Calculated properties

Formula & Space group & System & Method & Remark & Result \\
\hline
β-molybdenum disilicide & P6222, no. 180 & Na incorporated on the Si sublattice (Na_Si), on 1 of 18 sublattice sites & TM & doubtful: it includes the strain energy of another functional's geometry & energy of substitution 3.3 eV \\
ilmenite-type magnesium metagermanate & - & S incorporated on the O sublattice (S_O), 16.7% S substitution & HSE06 & - & a 5.164 Å; c-axis lattice parameter 15.59 Å; ⟨d⟩ from the doped site to its 4 NNs 2.519 Å; relative change in volume per atom 21.26 % \\
AlInSi2S6 & P312, no. 149 & - & r2SCAN+D3(BJ) & - & heat of formation -0.9 eV atom⁻¹ \\
Zn2Sn2PSb3 & C2, no. 5 & - & HSE06 & - & calculated largest energy gap near the Fermi level 0.594 eV; calculated gap between the highest occupied and lowest unoccupied levels 0.594 eV \\
Ag3Te & P63/mmc, no. 194 & (0001) facet, d_slab = 7.1 Å & r2SCAN+SOC & - & WF 4.1 eV \\
Sc2CuSe4 & I41/amd, no. 141 & Cl incorporated on the Se sublattice (Cl_Se), on 1 of 16 sublattice sites & r2SCAN & - & a 7.705 Å; c-axis lattice parameter 10.92 Å; ⟨d⟩ from the doped site to its 4 NNs 2.771 Å; relative change in volume per atom 0.585 % \\
Ba2CdAsBi & Cmc21, no. 36 & (1 0 0) facet, d_slab = 4.7 Å & HSE06 & - & surface formation energy 0.5 J/m2 \\
V2TiMoO8 & Cmm2, no. 35 & F incorporated on the O sublattice (F_O) (site 3 of 4), on 1 of 16 sublattice sites & HSE06 & - & density of electronic states g(E) within roughly 0.4 eV on either side of the Fermi level 0.053 states/eV per atom; degree of spin polarisation around EF 99.86 %; total spin magnetic moment of the cell 9 μ_B; highest spin magnetic moment among all atomic sites 1.494 μ_B \\
YbMgGe & Pnma, no. 62 & neutral vacancy on the Ge sublattice (V_Ge), 24-site supercell, all Δμ = 0 relative to the elemental phases & PET-OMat-S (machine-learned potential) & doubtful: it relaxed to a cell whose proportions differ from the given one's by over 8% & E_form 2.5 eV \\
BaPd2PSb & Fmmm & As substituting for P, 1 in 6 & r2SCAN & - & a 6.496 Å; unit cell dimension b 6.500 Å; c-axis lattice parameter 21.18 Å; ⟨d⟩ from the doped site to its 4 NNs 2.572 Å; relative change in volume per atom 0.579 % \\
NbNi4 & Imma & (100) surface, 7.6 Å film & r2SCAN+rVV10 & - & WF 4.8 eV \\
CdZn3Sn2O8 & R-3m & neutral Cd-on-Sn antisite, 28-atom cell & HSE06 & - & calculated largest energy gap near the Fermi level 0.750 eV; calculated gap between the highest occupied and lowest unoccupied levels 0.731 eV; total spin magnetic moment of the cell 2 μ_B; highest spin magnetic moment among all atomic sites 0.486 μ_B \\
Si4C & Imm2, no. 44 & - & LDA & - & density of electronic states g(E) within roughly 0.4 eV on either side of the Fermi level 0.072 states/eV per atom \\
RuPt14Pd & P4/mmm, no. 123 & neutral Ru-on-Pt antisite (Ru_Pt) (site 2 of 5), 32-site supercell & r2SCAN & - & density of electronic states g(E) within roughly 0.4 eV on either side of the Fermi level 1.430 states/eV per atom \\
In2Te & C2/m & (100) surface, 12.5 Å film & r2SCAN & - & WF 4.1 eV \\
Sc2SbSe & P-6m2 & As substituting for Sb, 1 in 12 & SevenNet-0 (machine-learned potential) & - & energy of substitution -0.5 eV \\